Sc3GaBAlN6 (No. 8); WC (remark: doubtful: it includes the strain energy of another functional's geometry); ΔH_mix relative to Sc3Ga2AlN6 (Cm) and Sc3B2AlN6 (Cm): 5.964 meV atom⁻¹
(10-10)-oriented AlCu surface (No. 166), film thickness 4.0 Å; GGA-PBEsol; electronic density of states near the Fermi level (within about 0.2 eV): 0.457 states/eV per atom